| Crystal | Theory | log₁₀[ρc/(Ω cm²)] |
|---|---|---|
| boron replacing silicon at site 4 (surrounded by 1 Ti and 4 Si) in atomic plane 2 of sample 7 of an amorphous Ti₀.₅₀Si₀.₅₀ contact on silicon | a tunnelling model on HSE06 + SOC | -8.85 |
| P-doped a-Ti₀.₅₀Si₀.₅₀/Si contact (wide-cell sample 5, dopant on Si site 7 in plane 4, with 4 Si neighbors) | a tunnelling model on HSE06 + SOC | -9.36 |
| B substituting for Ge in plane 1 at the interface of amorphous Ti₀.₅₀(Si,Ge)0.50 on Si₀.₅Ge₀.₅ (site 3, with 4 Ti, 2 Ge and 1 Si neighbors, sample 4) | a tunnelling model on HSE06 + SOC | -8.88 |
| amorphous Ti₀.₆₂(Si,Ge)0.38 contact on Si₀.₅Ge₀.₅ (sample 1) with P in place of the plane-1 Si atom at site 3 (adjacent to 2 Ti, 1 Ge and 2 Si) | a tunnelling model on HSE06 + SOC | -8.97 |